1. Si(100)-(2×1), with one Br on each dimer atom, etch step (*Si)2SiBr2 + HF(g) → (*Si)SiBr2F + *SiH (HF breaking the Si-Si back bond; once the site has reacted with 1 Br2), 1.18 nm² cell: HSE06-D3(BJ)//r2SCAN+rVV10 (remark: not checked against measurements; includes the strain of a crowded layer; one ligand starts as a bridge to another atom) adsorption energy of the pre-reaction complex (negative if exothermic) -0.18 eV, product energy relative to the separated reactants -0.53 eV, reaction energy from separated reactants to product at the most favorable site found -1.41 eV
2. bare anatase TiO2(101), etch step CF3I(g) → CF3 (on 1 O and 1 Ti) + I (on 1 Ti) (CF3I breaking its C-I bond), 1.16 nm² cell: rev-vdW-DF2//r2SCAN+rVV10 (remark: not checked against measurements) adsorption energy of the pre-reaction complex (negative if exothermic) -0.46 eV, product energy relative to the separated reactants -1.09 eV
3. (101) surface of α-cristobalite SiO2 with 4.9 Q³ silanols per nm², reaction O-H* + Ti(NEtMe)4 → O-Ti(NEtMe)3* + HNEtMe (first ligand exchange), computational cell spanning 1.63 nm^2: HSE06-D3(BJ)//r2SCAN+rVV10 with a ωB97M-V cluster correction (remark: not checked against measurements) energy of adsorption of the unreacted species (exothermic taken as negative) -1.16 eV, energy of the separated products relative to the separated reactants -1.55 eV, ΔE_rxn from separated reactants to products still adsorbed on the surface -1.88 eV, gaseous product desorption energy 0.32 eV
4. Ge(110), with one H on each top Ge atom, etch step (*Ge)(*GeH)GeI2 + HI(g) → (*Ge)GeI3 + *GeH2 (HI breaking the Ge-Ge chain bond; once the site has reacted with 1 HI), 1.36 nm² cell: RPBE//r2SCAN+rVV10 (remark: not checked against measurements) adsorption energy of the pre-reaction complex (negative if exothermic) 0.09 eV
5. clean AlN(10-10), reaction GaCl3(g) → GaCl2* + Cl* (dissociative adsorption; GaCl2 goes to the N atom and Cl to the Al atom) at two top atoms that face each other across a trough (bare Al and bare N), 1.23 nm² cell: RPBE//r2SCAN+rVV10 (remark: not checked against measurements) precursor-state adsorption energy before reaction (negative = bound) -2.44 eV
6. pristine monoclinic HfO2(001), etch step *HfCl + HCl(g) → *HfCl-Cl + H (on 1 O), where Cl is shared with Hf (HCl splitting its H-Cl bond; once the site has reacted with 1 HCl), in-plane supercell area: 1.06 nm2: rev-vdW-DF2//r2SCAN+rVV10 (remark: not checked against measurements; the surface is metastable, as it has a lower form) adsorption energy of the unreacted molecule (negative = exothermic) -0.22 eV, reaction energy relative to the separated reactants -0.88 eV
7. fluorinated ZnO(10-10) in the wurtzite structure, 11.9×10¹⁴ F/cm², ligand transfer F* + SiHCl3 → Cl* + SiHFCl2, which hands Cl to a top Zn atom (originally bonded to 4 F and 1 O), in-plane supercell area: 1.34 nm2: rev-vdW-DF2//r2SCAN+rVV10 (remark: not checked against measurements; the surface is metastable, as it has a lower form) adsorption energy of the unreacted molecule (negative = exothermic) -0.39 eV
8. β-Si3N4(0001) with 6.0 NH2 and 6.0 NH per nm², etch step (*N)2(*NH)ZrF + HF(g) → (*N)2ZrF2···*NH2 (HF adding across the Zr-N back bond (to *NH); Zr in place of the reacting Si atom; the site also has a dative bond to *NH), 1.50 nm² cell: RPBE//r2SCAN+rVV10 (remark: not checked against measurements) adsorption energy of the pre-reaction complex (negative if exothermic) -0.41 eV, product energy relative to the separated reactants -1.05 eV
9. otherwise clean (110)-oriented GaAs surface, reaction AsH2C(CH3)3(g) + Cl* → AsHC(CH3)3* + HCl(g) (exchange with a surface group; the molecule's H atom bonds to the surface group's Cl atom, and the rest of the molecule stays on the surface) at a surface Ga atom, with an H-terminated As neighbour, 1.35 nm² supercell: r2SCAN+rVV10 (remark: not checked against measurements) precursor-state adsorption energy before reaction (negative = bound) -1.07 eV, overall reaction energy, from separated reactants to separated products 0.79 eV
10. bare Ag(111), reaction N2H4 → NHNH2* + H* (dissociative adsorption), 1.15 nm² cell: RPBE//r2SCAN+rVV10 (remark: not checked against measurements) precursor-state adsorption energy before reaction (negative = bound) -0.03 eV, reaction energy from separated reactants to product 1.62 eV, reaction energy at the most stable site found, from separated reactants to product 1.40 eV
11. pristine rutile SnO2(110), ligand transfer O* + NbF5 → O-NbF4* + F*, which hands F to a top Sn atom (originally bonded to 5 O), in-plane supercell area: 1.29 nm2: rev-vdW-DF2//r2SCAN+rVV10 (remark: not checked against measurements; sensitive to the slab's thickness) adsorption energy of the unreacted molecule (negative = exothermic) -1.87 eV
12. HfF4(100), ligand transfer F* + SiI4 → I* + SiFI3, which hands I to a top Hf atom (originally bonded to 6 F), 1.52 nm² cell: HSE06-D3(BJ)//r2SCAN+rVV10 (remark: not checked against measurements) adsorption energy of the unreacted molecule (negative = exothermic) -0.79 eV, reaction energy to the adsorbed products, referenced to the separated reactants, excluding desorption -0.72 eV, net reaction energy including product desorption, relative to the separated reactants, for the lowest-energy surface form found -0.15 eV